When La2H2Te2SeS [Pm] is calculated with WC (remark: doubtful: the cell and its end members may not have kept one structure), the enthalpy of mixing ΔH_mix from the Pm end members LaHTeSe and LaHTeS is 17.63 meV per atom.